MgZrSn (P4/nmm) | DFT (PBEsol) | elastic stiffness constant C33 167.2 GPa | elastic stiffness constant C44 23.23 GPa | Poisson's ratio (Voigt–Reuss–Hill average) 0.313
LaYBi (P4/nmm) | DFT (PBEsol) | elastic stiffness constant C33 120.5 GPa | elastic stiffness constant C44 22.45 GPa | Poisson's ratio (Voigt–Reuss–Hill average) 0.276 | longitudinal sound speed in the polycrystalline material 3.536 km/s | polycrystalline transverse sound velocity 1.968 km/s | Debye temperature from elastic constants 206.8 K
Sc2ZrAl5 (I4/mmm) | DFT (PBEsol) | elastic stiffness constant C33 189.8 GPa | elastic stiffness constant C44 86.86 GPa | Poisson's ratio (Voigt–Reuss–Hill average) 0.190 | longitudinal sound speed in the polycrystalline material 7.236 km/s | polycrystalline transverse sound velocity 4.479 km/s | Debye temperature from elastic constants 562.9 K
BaPt4B4 (I4/m) | DFT (PBEsol) | elastic stiffness constant C33 230.7 GPa | elastic stiffness constant C44 32.94 GPa | Poisson's ratio (Voigt–Reuss–Hill average) 0.380 | longitudinal sound speed in the polycrystalline material 4.428 km/s | polycrystalline transverse sound velocity 1.947 km/s | Debye temperature from elastic constants 272.1 K
TiNb2Mo4Al (R-3m) | DFT (PBEsol) | elastic stiffness constant C33 323.2 GPa | elastic stiffness constant C44 59.10 GPa | Poisson's ratio (Voigt–Reuss–Hill average) 0.363 | longitudinal sound speed in the polycrystalline material 5.842 km/s | polycrystalline transverse sound velocity 2.706 km/s | Debye temperature from elastic constants 362.2 K
MoPd7 (I4/mmm) | DFT (PBEsol) | elastic stiffness constant C33 288.3 GPa | elastic stiffness constant C44 107.9 GPa | Poisson's ratio (Voigt–Reuss–Hill average) 0.327 | longitudinal sound speed in the polycrystalline material 5.256 km/s | polycrystalline transverse sound velocity 2.663 km/s | Debye temperature from elastic constants 363.9 K
Co2WSi2 (Fmmm) | HSE06 hybrid DFT | elastic stiffness constant C33 426.2 GPa | elastic stiffness constant C44 86.03 GPa | Poisson's ratio (Voigt–Reuss–Hill average) 0.316 | longitudinal sound speed in the polycrystalline material 6.334 km/s | polycrystalline transverse sound velocity 3.284 km/s | Debye temperature from elastic constants 478.7 K
TaZn3 (P63/mmc) | DFT (PBEsol) | elastic stiffness constant C33 276.1 GPa | elastic stiffness constant C44 69.03 GPa | Poisson's ratio (Voigt–Reuss–Hill average) 0.275 | longitudinal sound speed in the polycrystalline material 4.815 km/s | polycrystalline transverse sound velocity 2.684 km/s | Debye temperature from elastic constants 365.2 K
WRuNiSi3 (R3m) | DFT (PBEsol) | elastic stiffness constant C33 333.5 GPa | elastic stiffness constant C44 47.71 GPa | Poisson's ratio (Voigt–Reuss–Hill average) 0.365 | longitudinal sound speed in the polycrystalline material 5.812 km/s | polycrystalline transverse sound velocity 2.683 km/s | Debye temperature from elastic constants 368.4 K
TiRu3Al2 (P-3m1) | DFT (PBEsol) | elastic stiffness constant C33 390.2 GPa | elastic stiffness constant C44 104.6 GPa | Poisson's ratio (Voigt–Reuss–Hill average) 0.287 | longitudinal sound speed in the polycrystalline material 6.724 km/s | polycrystalline transverse sound velocity 3.673 km/s | Debye temperature from elastic constants 511.7 K
Ti4PdAu (P4/mmm) | r2SCAN meta-GGA | elastic stiffness constant C33 159.5 GPa | elastic stiffness constant C44 88.67 GPa | Poisson's ratio (Voigt–Reuss–Hill average) 0.337 | longitudinal sound speed in the polycrystalline material 5.145 km/s | polycrystalline transverse sound velocity 2.554 km/s | Debye temperature from elastic constants 335.4 K
La2Ni2Ag (P4/mbm) | DFT (PBEsol) | elastic stiffness constant C33 112.9 GPa | elastic stiffness constant C44 28.39 GPa | Poisson's ratio (Voigt–Reuss–Hill average) 0.362 | longitudinal sound speed in the polycrystalline material 3.557 km/s | polycrystalline transverse sound velocity 1.654 km/s | Debye temperature from elastic constants 201.9 K
TaWGe (P-62m) | DFT (PBEsol) | elastic stiffness constant C33 332.4 GPa | elastic stiffness constant C44 139.1 GPa | Poisson's ratio (Voigt–Reuss–Hill average) 0.302 | longitudinal sound speed in the polycrystalline material 5.058 km/s | polycrystalline transverse sound velocity 2.694 km/s | Debye temperature from elastic constants 357.7 K
SrMgAu2Zn2 (P-3m1) | DFT (PBEsol) | elastic stiffness constant C33 76.89 GPa | elastic stiffness constant C44 19.90 GPa | Poisson's ratio (Voigt–Reuss–Hill average) 0.318 | longitudinal sound speed in the polycrystalline material 3.465 km/s | polycrystalline transverse sound velocity 1.792 km/s | Debye temperature from elastic constants 218.0 K
Ba6NiAu (P-31c) | DFT (PBEsol) | elastic stiffness constant C33 28.73 GPa | elastic stiffness constant C44 8.16 GPa | Poisson's ratio (Voigt–Reuss–Hill average) 0.253 | longitudinal sound speed in the polycrystalline material 2.291 km/s | polycrystalline transverse sound velocity 1.318 km/s | Debye temperature from elastic constants 120.8 K
LiBC (P-6m2) | HSEsol | elastic stiffness constant C33 212.3 GPa | elastic stiffness constant C44 39.84 GPa | Poisson's ratio (Voigt–Reuss–Hill average) 0.191
V2Fe (P-3m1) | DFT (PBEsol) | elastic stiffness constant C33 347.3 GPa | elastic stiffness constant C44 134.2 GPa | Poisson's ratio (Voigt–Reuss–Hill average) 0.313 | longitudinal sound speed in the polycrystalline material 7.143 km/s | polycrystalline transverse sound velocity 3.727 km/s | Debye temperature from elastic constants 546.9 K
Nb4Ir5Zn (P4/mmm) | DFT (PBEsol) | elastic stiffness constant C33 381.7 GPa | elastic stiffness constant C44 144.2 GPa | Poisson's ratio (Voigt–Reuss–Hill average) 0.319 | longitudinal sound speed in the polycrystalline material 5.209 km/s | polycrystalline transverse sound velocity 2.687 km/s | Debye temperature from elastic constants 361.9 K
Cs2TlVSe4 (I-42m) | DFT (PBEsol) | elastic stiffness constant C33 55.14 GPa | elastic stiffness constant C44 0.62 GPa | Poisson's ratio (Voigt–Reuss–Hill average) 0.384
La2Pd6P (R-3m) | DFT (PBEsol) | elastic stiffness constant C33 189.4 GPa | elastic stiffness constant C44 30.26 GPa | Poisson's ratio (Voigt–Reuss–Hill average) 0.385 | longitudinal sound speed in the polycrystalline material 4.311 km/s | polycrystalline transverse sound velocity 1.862 km/s | Debye temperature from elastic constants 239.2 K
Y4Ag (I4/mmm) | DFT (PBEsol) | elastic stiffness constant C33 66.07 GPa | elastic stiffness constant C44 38.20 GPa | Poisson's ratio (Voigt–Reuss–Hill average) 0.264 | longitudinal sound speed in the polycrystalline material 3.902 km/s | polycrystalline transverse sound velocity 2.211 km/s | Debye temperature from elastic constants 241.5 K
In3AlAs2Sb2 (R3m) | DFT (PBEsol) | elastic stiffness constant C33 95.07 GPa | elastic stiffness constant C44 21.66 GPa | Poisson's ratio (Voigt–Reuss–Hill average) 0.301 | H_V (empirical estimate) 3.485 GPa
Y3Au5 (P-62m) | DFT (PBEsol) | elastic stiffness constant C33 130.9 GPa | elastic stiffness constant C44 37.98 GPa | Poisson's ratio (Voigt–Reuss–Hill average) 0.345 | longitudinal sound speed in the polycrystalline material 3.557 km/s | polycrystalline transverse sound velocity 1.730 km/s | Debye temperature from elastic constants 208.3 K
VW8Mo4 (R-3m) | DFT (PBEsol) | elastic stiffness constant C33 475.2 GPa | elastic stiffness constant C44 155.7 GPa | Poisson's ratio (Voigt–Reuss–Hill average) 0.297 | longitudinal sound speed in the polycrystalline material 5.562 km/s | polycrystalline transverse sound velocity 2.988 km/s | Debye temperature from elastic constants 399.5 K